r2SCAN+D3(BJ) predicts that a bromine-for-sulfur substitution (site 1 of 3) in HfSn₃S₄Se₄ (space group #1) (1 out of 12) has a lattice constant a of 6.532 Å, a lattice constant b of 7.222 Å, a lattice constant c of 7.208 Å, a mean distance from the doped site to its 3 nearest neighbours of 2.895 Å and a change in volume per atom of 1.688 %.